Crystal  Case  Theory  Remark  d_O–O [Å]  Highest harmonic vibrational frequency of the defect atoms (host fixed) [cm⁻¹]  Mean QTAIM charge of those O atoms [e]
O interstitial in amorphous In-Ga-O (In:Ga = 3:1)  charge 0, as a peroxide ion, with O bonded to In at 2.18 Å, In at 2.20 Å, In at 2.37 Å, and O bonded to Ga at 2.14 Å, In at 2.19 Å  DFT-r2SCAN  a learned potential made the glass  1.452  933  -0.70
interstitial O2 in amorphous In-Ga-O (In:Ga = 1:2)  0 charge state, spin-triplet O2 molecule, neither O coordinated to a metal  DFT-r2SCAN  a learned potential made the glass  1.211  1528  -0.08
O interstitial in amorphous In-Zn-O (In:Zn = 1:2)  charge 0, as a peroxide ion, with O bonded to Zn at 1.95 Å, Zn at 2.30 Å, In at 2.31 Å, and O bonded to Zn at 1.93 Å, Zn at 2.11 Å, Zn at 2.41 Å  DFT-r2SCAN  a learned potential made the glass  1.507  819  -0.70
O interstitial in amorphous Ga-Zn-O (Ga:Zn = 1:2)  charge 0, as a peroxide ion, with O bonded to Zn at 1.97 Å, Ga at 2.21 Å, Zn at 2.24 Å, and O bonded to Zn at 1.93 Å, Zn at 2.00 Å  DFT-r2SCAN  a learned potential made the glass  1.500  815  -0.71
O2 interstitial in amorphous InGaZnO4  charge -2, as a peroxide ion, with O bonded to Zn at 2.00 Å, Ga at 2.01 Å, and O bonded to Ga at 2.12 Å, In at 2.33 Å, In at 2.38 Å  DFT-r2SCAN  a learned potential made the glass  1.469  894  -0.72
O2 molecule at an interstitial site in amorphous InGaZnO with an In:Ga:Zn ratio of 2:1:3  0 charge state, spin-triplet O2 molecule, neither O coordinated to a metal  DFT-r2SCAN  a learned potential made the glass  1.208  1574  -0.05
an interstitial O2 molecule in amorphous In-Ga-Zn oxide (In:Ga:Zn = 1:2:1)  charge -1, as a superoxide ion, with O bonded to Ga at 2.02 Å, and O bonded to no metal  DFT-r2SCAN  a learned potential made the glass  1.324  1169  -0.38
O2 molecule at an interstitial site in amorphous InGaZnO with an In:Ga:Zn ratio of 2:1:2  0 charge state, spin-triplet O2 molecule, neither O coordinated to a metal  DFT-r2SCAN  a learned potential made the glass  1.208  1562  -0.04